DFT results

amorphous In-Ga-Zn-O (In:Ga:Zn = 4:1:1), In atom (bonded to 4 O at 2.01 to 2.10 Å), quenched structure 7, no defects
functional: DFT (r2SCAN)
remark: such values missed their lab check, which had only other elements; a learned potential made the glass
indium-115 quadrupolar coupling C_Q: 210 MHz
asymmetry parameter η of the electric field gradient tensor: 0.89

amorphous In-Ga-Zn-O (In:Ga:Zn = 2:1:1), In atom (bonded to 5 O and 1 H; to 6 O without the defect; 1.93 Å from the defect) at an O vacancy holding two H (charge 0; as two H on metals; the missing O was bonded to 3 In; nearest metals In at 1.9 Å, In at 2.1 Å, In at 2.3 Å, In at 3.1 Å and Ga at 3.4 Å)
functional: LAK on r2SCAN geometries
remark: such values missed their lab check, which had only other elements; a learned potential made the glass
indium-115 quadrupolar coupling C_Q: -101 MHz

In₂O₃ with an amorphous structure, In atom (with a share of the trapped electrons; neighbours O at 2.08, 2.13, 2.17 and 2.59 Å; nearest metal In at 2.89 Å; 1.43 Å from the defect) at an O vacancy with one H 3.3 Å away (charge -1; as H on metal; the missing O was bonded to 3 In; the metals nearest to the vacant site are In at 1.4 Å, In at 1.9 Å, In at 2.3 Å, In at 3.1 Å and In at 3.8 Å)
functional: HSE06 on r2SCAN geometries
remark: such values missed their lab check, which had only other elements; a learned potential made the glass; metals trap two of the electrons, and in HSE06 such forms are almost never as stable as charge +1
indium-115 quadrupolar coupling C_Q: 258 MHz
asymmetry parameter η of the electric field gradient tensor: 0.71

amorphous InGaZnO4 of low density (4.75 g/cm³), In atom (bonded to 5 O and 1 H; to 6 O without the defect; 1.93 Å from the defect) at an O vacancy holding two H (charge 0; as two H on metals; the missing O was bonded to 1 In and 3 Zn; nearest metals Zn at 1.8 Å, In at 1.9 Å, Zn at 2.0 Å, Zn at 3.2 Å and Zn at 3.2 Å)
functional: LAK on r2SCAN geometries
remark: such values missed their lab check, which had only other elements; a learned potential made the glass; includes a lasting rearrangement of the glass
indium-115 quadrupolar coupling C_Q: -113 MHz

amorphous In-Zn oxide (In:Zn = 1:1), In atom (bonded to 6 O; 3.24 Å from the defect) at interstitial H (charge -1; as H on metal; nearest metals Zn at 1.6 Å, In at 1.9 Å, Zn at 2.2 Å, In at 3.2 Å and In at 3.2 Å)
functional: LAK on r2SCAN geometries
remark: such values missed their lab check, which had only other elements; a learned potential made the glass; usually not the lowest form at this charge
indium-115 quadrupolar coupling C_Q: 171 MHz

amorphous In-Ga-Zn-O (In:Ga:Zn = 10:1:1), In atom (with a share of the trapped electrons; neighbours O at 2.16, 2.17, 2.25, 2.30 and 2.39 Å; nearest metal In at 2.89 Å; 4.62 Å from the defect) at interstitial H (charge -1; as a hydroxyl; nearest metals Ga at 2.5 Å, In at 2.7 Å, In at 2.9 Å, In at 2.9 Å and In at 2.9 Å)
functional: DFT (r2SCAN)
remark: such values missed their lab check, which had only other elements; a learned potential made the glass; metals trap two of the electrons, and in HSE06 such forms are almost never as stable as charge +1
indium-115 quadrupolar coupling C_Q: 153 MHz
asymmetry parameter η of the electric field gradient tensor: 0.62

amorphous In-Zn oxide (In:Zn = 5:1), In atom (bonded to 5 O; 3.53 Å from the defect) at interstitial H (charge -1; as H on metal; nearest metals In at 1.8 Å, In at 1.9 Å, Zn at 2.2 Å, Zn at 3.5 Å and In at 3.5 Å)
functional: DFT (r2SCAN)
remark: such values missed their lab check, which had only other elements; a learned potential made the glass; usually not the lowest form at this charge; the sign means little, as η is near 1
indium-115 quadrupolar coupling C_Q: -119 MHz
asymmetry parameter η of the electric field gradient tensor: 0.91

amorphous In-Ga-Zn-O (In:Ga:Zn = 2:3:1), In atom (bonded to 6 O; 2.70 Å from the defect) at interstitial H (charge +1; as a hydroxyl; nearest metals Ga at 2.4 Å, Ga at 2.6 Å, In at 2.7 Å, Ga at 2.8 Å and Ga at 3.0 Å)
functional: LAK on r2SCAN geometries
remark: such values missed their lab check, which had only other elements; a learned potential made the glass
indium-115 quadrupolar coupling C_Q: -184 MHz

amorphous In-Ga-Zn-O (In:Ga:Zn = 2:1:2), In atom (neighbours O at 2.16, 2.25, 2.31, 2.33 and 2.34 Å; H at 1.87 Å; nearest metal Zn at 2.88 Å; 1.87 Å from the defect) at an O vacancy holding one H (charge -1; as H on metal; the missing O was bonded to 1 In, 1 Ga and 1 Zn; nearest metals Ga at 1.8 Å, Zn at 1.9 Å, Zn at 2.5 Å, In at 2.7 Å and Ga at 3.6 Å)
functional: LAK on r2SCAN geometries
remark: such values missed their lab check, which had only other elements; a learned potential made the glass; it may ionize in a larger cell; metals trap two of the electrons, and in HSE06 such forms are almost never as stable as charge +1
indium-115 quadrupolar coupling C_Q: -156 MHz
asymmetry parameter η of the electric field gradient tensor: 0.39

amorphous In-Ga-O with In:Ga = 2:1, In atom (bonded to 6 O; 3.63 Å from the defect) at interstitial H (charge +1; as a hydroxyl; nearest metals In at 2.5 Å, In at 2.6 Å, Ga at 2.6 Å, In at 3.0 Å and In at 3.3 Å)
functional: LAK on r2SCAN geometries
remark: such values missed their lab check, which had only other elements; a learned potential made the glass
indium-115 quadrupolar coupling C_Q: -191 MHz

amorphous In-Ga-O with In:Ga = 1:2, In atom (with a share of the trapped electrons; neighbours O at 2.11, 2.13, 2.16 and 2.30 Å; nearest metal In at 2.77 Å; 2.87 Å from the defect) at interstitial H (charge -1; as a hydroxyl; nearest metals Ga at 2.4 Å, Ga at 2.4 Å, Ga at 2.5 Å, Ga at 2.7 Å and In at 2.9 Å)
functional: LAK on r2SCAN geometries
remark: such values missed their lab check, which had only other elements; a learned potential made the glass; metals trap two of the electrons, and in HSE06 such forms are almost never as stable as charge +1; includes a lasting rearrangement of the glass; the sign means little, as η is near 1
indium-115 quadrupolar coupling C_Q: -210 MHz
asymmetry parameter η of the electric field gradient tensor: 0.84

amorphous In-Zn-O with In:Zn = 2:1, In atom (bonded to 5 O; 3.25 Å from the defect) at an O vacancy (charge +2; the missing O was bonded to 3 In and 1 Zn; nearest metals In at 2.3 Å, In at 2.3 Å, In at 2.6 Å, Zn at 2.7 Å and In at 3.3 Å)
functional: DFT (r2SCAN)
remark: such values missed their lab check, which had only other elements; a learned potential made the glass; includes a lasting rearrangement of the glass
indium-115 quadrupolar coupling C_Q: 176 MHz
asymmetry parameter η of the electric field gradient tensor: 0.37

amorphous In-Ga-O with In:Ga = 3:1, In atom (bonded to 6 O; to 7 O without the defect; 2.64 Å from the defect) at interstitial H (charge -1; as a hydroxyl; nearest metals In at 2.5 Å, In at 2.6 Å, In at 2.8 Å, In at 3.0 Å and In at 3.3 Å)
functional: LAK on r2SCAN geometries
remark: such values missed their lab check, which had only other elements; a learned potential made the glass; it may ionize in a larger cell; metals trap two of the electrons, and in HSE06 such forms are almost never as stable as charge +1
indium-115 quadrupolar coupling C_Q: 80 MHz

amorphous In-Zn-O with In:Zn = 1:3, In atom (neighbours O at 2.11, 2.12, 2.13, 2.17 and 2.23 Å; nearest metal In at 3.15 Å; 3.25 Å from the defect) at interstitial H (charge +1; as a hydroxyl; nearest metals Zn at 2.3 Å, Zn at 2.4 Å, In at 2.7 Å, Zn at 2.9 Å and Zn at 3.2 Å)
functional: HSE06 on r2SCAN geometries
remark: such values missed their lab check, which had only other elements; a learned potential made the glass; includes a lasting rearrangement of the glass
indium-115 quadrupolar coupling C_Q: 213 MHz
asymmetry parameter η of the electric field gradient tensor: 0.42

amorphous In-Zn-O with In:Zn = 1:5, In atom (bonded to 6 O; 3.59 Å from the defect) at an O vacancy (charge 0; the missing O was bonded to 4 Zn; nearest metals Zn at 1.6 Å, Zn at 1.7 Å, Zn at 1.8 Å, Zn at 2.5 Å and In at 3.0 Å)
functional: HSE06 on r2SCAN geometries
remark: such values missed their lab check, which had only other elements; a learned potential made the glass; it may ionize in a larger cell
indium-115 quadrupolar coupling C_Q: -112 MHz

amorphous In-Ga-Zn oxide (In:Ga:Zn = 1:1:2), In atom (bonded to 4 O; 3.88 Å from the defect) at interstitial H (charge +1; as a hydroxyl; nearest metals Zn at 2.3 Å, Zn at 2.4 Å, Ga at 2.8 Å, Zn at 3.1 Å and Ga at 3.2 Å)
functional: DFT (r2SCAN)
remark: such values missed their lab check, which had only other elements; a learned potential made the glass; the sign means little, as η is near 1
indium-115 quadrupolar coupling C_Q: -177 MHz
asymmetry parameter η of the electric field gradient tensor: 0.90